bare β-Si3N4(0001), Cl atom (in Cl3Si; bonded to Si; one of 2 alike) of reacted SiCl4 (split into Cl3Si (on N and Si) and Cl (on Si)), coverage 0.67 per nm²
functional: r2SCAN+rVV10
remark: the surface is metastable, as it has a lower form; other products may be lower
Cl-Si bond distance: 2.00 angstrom
height relative to the topmost heavy atom of the surface before adsorption: 1.7 angstrom

Pd segregated at the Σ5 (210)[001] symmetric tilt grain boundary in fcc Cu, solute concentration at the boundary of 1 atom/0.86 nm²
functional: RPBE
remark: only its sign in r2SCAN was checked against measurements
Rice-Wang ΔW_sep per solute, most favorable free-surface site on either side of the fracture (< 0 embrittling): 0.20 eV

solid Zr(C4H9Se)2(C5H5)2 (C4H9Se has SMILES CC(C)(C)[Se-]), molecular crystal, space group P41212, 4 formula units per primitive cell
functional: r2SCAN+rVV10//rev-vdW-DF2
remark: the same calculation in rev-vdW-DF2 missed its lab check on differences between like compounds
static-lattice sublimation energy: 143.6 kJ mol⁻¹
sublimation enthalpy ΔH_sub at 298 K: 138.0 kJ mol⁻¹

cristobalite-like GeSe₂ in I4̄2d, C_Ge defect, each chemical potential set to the energy per atom of the pure element
functional: rev-vdW-DF2 with HSE06 band edges
remark: not checked against measurements
formation energy ΔEf with the Fermi level at the center of the bandgap: 3.05 eV
stable charge state q at midgap EF: 0.00 e

bare Mo(110), reaction Ru(EtCp)(dmpd) → Ru(dmpd)* + EtCp* (Ru(EtCp)(dmpd) = (2,4-dimethylpentadienyl)(ethylcyclopentadienyl)ruthenium), 1.12 nm² cell
functional: rev-vdW-DF2//r2SCAN+rVV10
remark: r2SCAN+rVV10 missed its lab check on barriers; a higher saddle may lie on the way; crowded by its periodic images; the adsorbed molecule has a nearly broken bond
ΔE‡ (from the adsorbed state): 1.84 eV

W in Im-3m, free-standing 1.27 nm diameter [100] nanowire, 25 atoms per repeat
functional: r²SCAN
fractional coordination loss 1 − ⟨Z⟩/Z_bulk of the ideal cut (neighbors within 3.3 Å): 22 %
undercoordinated atom fraction (as cut, before relaxation): 64 %

InGaZnO₄ in the amorphous phase, Ga atom (bonded to 4 O; 2.84 Å from the defect) at an O vacancy (charge 0; the missing O was bonded to 2 Ga and 1 Zn; nearest metals Ga at 1.1 Å, Zn at 2.1 Å, Ga at 2.8 Å, Ga at 3.0 Å and Ga at 3.2 Å)
functional: r²SCAN
remark: such values missed their lab check; a learned potential made the glass
⁷¹Ga quadrupole coupling constant (C_Q): 29.7 MHz
asymmetry parameter of the nuclear quadrupole interaction: 0.07

the gas-phase reaction SeBr2 → SeBr + Br
functional: PBE0-D3(BJ)
bond-breaking enthalpy at 298 K: 200.1 kJ mol⁻¹
reaction entropy change at 298 K, 1 bar: 115 J/(mol K)